compound	space group	experiment	method	remark	magnetic moment [μB per atom]
Sr₂RhH₅	P4/nmm, tetragonal	-	PBE	-	0.00
elpasolite K₂NaYF₆	-	-	r2SCAN	-	0.00
AlCr(BO₃)₂	R-3, rhombohedral	-	HSE06	-	0.30
Tl₂Sn₂S₅	C2/c, monoclinic	-	r2SCAN+rVV10	-	0.00
Bi2TiO4Cl2	I4/mmm	-	HSE06+D3	-	0.00
SmTl	P4/mmm	-	PBE	4f moments left out	0.00
Mg₄TlSb₂As	P4/mmm, tetragonal	-	r2SCAN	-	0.00
CsTlSn₂Te₆	P1, triclinic	-	r2SCAN+rVV10	-	0.00
MgNiZn₂	F-43m, cubic	-	r2SCAN	-	0.00
Ca₅Pt₂Sn	I4/mcm, tetragonal	-	PBE	-	0.00
In4SnTeS4	R3m	-	r2SCAN+rVV10	-	0.00
Ba₂La₂Cu₂ZnSiO₁₀	Cc, monoclinic	-	r2SCAN	-	0.00
DyPt₂Sb	P6₃/mmc, hexagonal	-	PBE	4f moments left out	0.00
Rh2O3(II)-type Fe₂O₃	-	Fe2O3 (γ): saturation moment per atom = 0.46 μB	r2SCAN+U	-	0.00
Rb₃AgTe₂	R-3c, rhombohedral	-	r2SCAN	-	0.00
Ca3ScBN4	C2/m	-	r2SCAN	-	0.00
LuNi₃	R-3m, rhombohedral	-	PBE	-	0.12
VCr4GaSi2	I4/mcm	-	r2SCAN	-	0.00
La2RuI2	P-3m1	-	r2SCAN+rVV10	-	0.00
CoB	Pnma, orthorhombic	-	r2SCAN	-	0.00
MgW2O6	P42/mnm	-	r2SCAN	-	0.00
PuPdSn	P-62m, hexagonal	-	PBE	-	0.00
KCaGa2Sn2	P63/mmc	-	r2SCAN	-	0.00
CaBeO₂	I-42d, tetragonal	-	r2SCAN	-	0.00
TaNiB	Cmcm, orthorhombic	-	r2SCAN	-	0.00
ZnFe₂Se₄	I-42m, tetragonal	-	r2SCAN	-	0.00
KCaBr₃	Cmcm, orthorhombic	-	PBE	-	0.00
Be₃Mo₄S₁₁	P-6, hexagonal	-	r2SCAN+rVV10	-	0.00
eskolaite (Cr₂O₃)	-	-	PBE+U	-	0.00
Ra₂FePdO₆	P2/c, monoclinic	-	r2SCAN+U	-	0.00
Mn₂FeGe₃	Cmmm, orthorhombic	-	r2SCAN	-	1.03
YZn3P3	R3m	-	r2SCAN+rVV10	-	0.00